Computed values

With r²SCAN, we obtain for La2MnPd4Ge3 (space group P-4m2) a magnetic moment of 0.00 μB per atom.
Calculations on Zn2V3O8 (space group P-1, no. 2) with r²SCAN+U shifted to the HSE06 gap yield a zero-frequency electronic refractive index of 2.25, a high-frequency dielectric constant of 5.04, a refractive index at a wavelength of 589 nm of 2.35, a birefringence Δn at long wavelengths of 0.266, a Δn(589 nm) of 0.312 and a photon energy at which the direct absorption coefficient reaches 1 μm⁻¹ of 2.67 eV.
With HSE06, we obtain for CsMgF3 (space group Pm-3m) a calculated band gap of 9.09 eV.
Calculations on CeTiGe (space group I4/mmm, no. 139) with r²SCAN yield a reflectance (λ = 450 nm) of 43 %, a reflectance (λ = 550 nm) of 46 %, a reflectance (λ = 633 nm) of 49 % and a reflectance (λ = 650 nm) of 49 %.